Compound & Space group & Functional & Result \\
\hline
MgTi2MnIr2Ga2 & P-4m2 & r²SCAN & net magnetic moment μ 0.00 μB/atom \\
C6H12N6O10Zn & P-1 & r²SCAN+rVV10 & elastic modulus c45 -10.4 GPa; elastic modulus c46 3.7 GPa; elastic modulus c56 -4.6 GPa \\
SrNiReO₆ & No. 5 & HSE & largest sphere-integrated Ni moment magnitude 0.89 μB \\
Ba₃CrNp₂O₉ & No. 164 & HSE & calculated minimum direct energy gap 2.10 eV \\
antiperovskite La₃InO & - & r²SCAN+rVV10 & reflectance at 450 nm 61 %; reflectance at 550 nm 56 %; reflectance at 633 nm 63 %; reflectance at 650 nm 64 % \\
CaNiCuGe₂ & No. 119 & r²SCAN & V_zz at the Ge nucleus 7.32 ×10²¹ V/m²; asymmetry parameter η of the Ge EFG tensor 0.35; abs(C_Q) for Ge 34.7 MHz; Ge NQR frequency ν_NQR (highest line) 5.73 MHz \\
K₃SrAc₂O₆ & No. 12 & r²SCAN & mean Bader basin volume V_Bader of K 20.4 Å3; mean Bader basin volume V_Bader of Sr 17.6 Å3; mean Bader basin volume V_Bader of Ac 22.4 Å3; mean Bader basin volume V_Bader of O 18.4 Å3 \\
RbCrGeS₃ & No. 11 & r²SCAN & calculated VBM–CBM gap 0.94 eV \\